[DFT (PBEsol)] TiSi3O8 in Pmmm, no. 47, neutral vacancy on the O sublattice (V_{O}) (site 2 of 4), 36 atoms per supercell, pure elements as reference: energy of formation = 6.05 eV
[optB88-vdW] ordered BaGa0.5Al0.5 in R3m, no. 160, neutral Ga on the Al site (Ga_{Al}), 28 atoms per supercell, pure elements as reference (remark: doubtful: it includes the strain energy of another functional's geometry): energy of formation = -0.20 eV
[r2SCAN+SOC] ordered Ga0.5Al0.5As0.25Sb0.75 in P3m1, no. 156, neutral vacancy on the Sb sublattice (V_{Sb}) (next to 1 Al and 3 Ga), 32 atoms per supercell, pure elements as reference (remark: doubtful: it includes the strain energy of another functional's geometry): energy of formation = 3.23 eV
[r2SCAN meta-GGA] WMoRh2 in Pmm2, neutral Rh-on-Mo antisite, 32-atom cell, from the pure elements: energy of formation = -0.39 eV
[DFT (PBEsol)] La6YS8 in I4/mmm, no. 139, neutral Y on the La site (Y_{La}), 30 atoms per supercell, pure elements as reference: energy of formation = 0.26 eV
[r2SCAN meta-GGA] MnV2ZrO6 in R3, no. 146, neutral H interstitial defect (H_{i}), 40 atoms per supercell, pure elements as reference: energy of formation = 0.89 eV
[DFT (PBEsol)] SnPtS2Se2, neutral vacancy on the Sn sublattice (V_{Sn}) in a sheet, 36 atoms per supercell, pure elements as reference: energy of formation = 3.04 eV
[DFT (PBEsol)] In3Ga4P5As2 in Cm, neutral P-on-In antisite (site 3 of 3), 42-atom cell, from the pure elements (remark: doubtful: it relaxed to a cell whose proportions differ from the given one's by over 8%): energy of formation = 1.52 eV
[r2SCAN+rVV10] ordered In0.5Ga0.5S0.125Se0.875 in Cm, no. 8, neutral S on the In site (S_{In}) (site 3 of 4), 48 atoms per supercell, pure elements as reference (remark: doubtful: it includes the strain energy of another functional's geometry): energy of formation = 2.41 eV
[r2SCAN meta-GGA] SrMgCu10 in Pmmm, neutral Cu vacancy (site 5 of 5), 24-atom cell, from the pure elements: energy of formation = 1.14 eV
[rVV10] TiSn4S2Se8 in P3m1, no. 156, neutral S on the Se site (S_{Se}) (site 4 of 8), 45 atoms per supercell, pure elements as reference: energy of formation = -0.34 eV
[r2SCAN+rVV10] Sr2RhCoSi2 in P-4m2, no. 115, neutral vacancy on the Co sublattice (V_{Co}), 24 atoms per supercell, pure elements as reference: energy of formation = 1.90 eV